When Ag1 Bi1 Pd6 [P4/mmm] is calculated with r2SCAN meta-GGA, the shear modulus is 33.0 GPa, the Young's modulus is 92.2 GPa, the Poisson ratio is 0.40, the density is 12.2 g/cm³, the hydrostatic bulk modulus is 152 GPa and the universal anisotropy index is 3.4.